r²SCAN gives Ba3Sr3Ca (#12) a ΔEf of 0.04 eV per atom. r²SCAN+rVV10 gives Cs4OF2 (Pbam) an electron effective mass along c of 0.40 m_0, an effective electron mass in the a direction of 0.46 m_0 and a me* along b of 0.52 m_0. r²SCAN+SOC predicts that Na5H29I2O24 (P-1) has a valence-band spin splitting Δv of 0.00 meV, a valence-band spin-splitting coefficient α of 0.00 eV Å, a spin splitting ΔCB of 0.00 meV and a linear spin-splitting coefficient of the conduction band of 0.00 eV Å. r²SCAN gives TiVGa (#129) a lightness (L*) of 79, a CIE a* of 0.00, a b* of 4 and a CIELAB chroma C* of 4. HSE06 predicts that CdPa2O6 (#71) has a calculated energy gap of 4.25 eV. r²SCAN predicts that RbPTeO5 (P-1) has a hole effective mass at 11° from the a axis of 1.4 m_0, an effective mass of holes in a direction inclined at 14° to [111] of 3.6 m_0 and an effective mass of holes in a direction inclined at 4° to [01−1] of 12 m_0. r²SCAN predicts that La4Ag3Sn (#139) has an optical dielectric constant (real part, 633 nm) of -5.2 and an optical dielectric constant (imaginary part, 633 nm) of 15. r²SCAN+rVV10 gives C16H12F5NO2 (#4) a calculated smallest direct band-gap energy Eg,dir of 3.10 eV. r²SCAN gives Fe4CoRhSi2 (#115) an intensity reflection coefficient at 450 nm of 54 %, an intensity reflection coefficient at 550 nm of 57 %, an intensity reflection coefficient at 633 nm of 61 % and an intensity reflection coefficient at 650 nm of 61 %. r²SCAN predicts that Mg6ZrS8 (#225) has a Zr 4d electron count per atom (filled states) of 2.6, a S 3p electron count per atom (filled states) of 5.3 and an occupied S 3p band center relative to the valence band maximum of -2.12 eV. r²SCAN gives La4CoZn (#216) a minimum La–Co interatomic distance of 2.82 Å, a smallest zinc–zinc separation d_min of 2.87 Å and a minimum La–Zn interatomic distance of 3.46 Å. r²SCAN gives LiInP2O7 (lithium indium pyrophosphate) (#4) an In NQCC (absolute value) of 55.5 MHz and a position of the highest-frequency peak in the indium NQR spectrum of 8.87 MHz. r²SCAN+rVV10 predicts that Cs3PbGe2Br9 (P-3m1) has a Cs 5p electron count per atom (filled states) of 6.0, an occupied Cs 5p band center relative to the valence band maximum of -8.75 eV, a Pb 6s electron count per atom (filled states) of 1.9, an occupied Pb 6s band center relative to the valence band maximum of -7.99 eV, a Pb 6p electron count per atom (filled states) of 1.5 and a Ge 4s electron count per atom (filled states) of 1.9. r²SCAN predicts that Li4MnPu3Se8 (R-3m) has a minimum Mn–Se interatomic distance of 2.77 Å, a minimum Li–Se interatomic distance of 2.81 Å and a minimum Pu–Se interatomic distance of 2.87 Å. r²SCAN gives Ba5Ca2Nb3O15 (#87) a volume magnetization μ0M of 0.031 T and a spin polarization at the Fermi level of -94 %. r²SCAN+rVV10 predicts that CsCeFeS3 (#11) has a ΔEf of -1.58 eV per atom. r²SCAN predicts that Li4PdSbO6 (C2) has a ΔEf of -1.71 eV per atom. r²SCAN predicts that La2RuZn2 (#12) has a ΔEf of -0.35 eV per atom. r²SCAN+rVV10 predicts that C20H28CoN4O12 (#2) has a minimum H–O interatomic distance of 0.97 Å, a minimum N–H interatomic distance of 1.01 Å, a minimum H–C interatomic distance of 1.08 Å, a minimum C–O interatomic distance of 1.24 Å, a minimum N–C interatomic distance of 1.33 Å and a smallest carbon–carbon separation d_min of 1.38 Å. r²SCAN gives HfIrPd2 (P4/mmm) a Hf 5d electron count per atom (filled states) of 2.9, a hafnium 5d band centre (filled states only, Fermi level at zero) of -3.15 eV, an Ir 5d electron count per atom (filled states) of 8.1, an iridium 5d band centre (filled states only, Fermi level at zero) of -2.50 eV, a Pd 4d electron count per atom (filled states) of 9.2 and a palladium 4d band centre (filled states only, Fermi level at zero) of -3.32 eV. r²SCAN predicts that Hf2PdZnGe2 (#26) has a Ge 4s electron count per atom (filled states) of 1.3, a germanium 4s band centre (filled states only, Fermi level at zero) of -9.82 eV, a Ge 4p electron count per atom (filled states) of 3.3 and a germanium 4p band centre (filled states only, Fermi level at zero) of -3.81 eV. r²SCAN+U gives Ba2CaCoV2F14 (#15) an average Bader volume of Ba of 23.5 Å³, an average Bader volume of Ca of 11.3 Å³, an average Bader volume of Co of 9.3 Å³, an average Bader volume of V of 7.7 Å³ and an average Bader volume of F of 13.6 Å³. r²SCAN+rVV10 gives RbAsBr4 (#63) an E_above_hull of 54 meV per atom, a cohesive energy of 2.61 eV per atom and a ρ of 3.94 g/cm³. r²SCAN+rVV10 predicts that PuI2F (R3m) has an average Bader volume of Pu of 19.7 Å³, an average Bader volume of I of 43.7 Å³ and an average Bader volume of F of 11.6 Å³.